formula, space group, functional, electron effective mass [m_e]
As2 Au1 K4 Rb1, "R-3m, no. 166", DFT-PBEsol, 0.21
As1 S1 Sc1 Se3, "P1, no. 1", TM, 0.62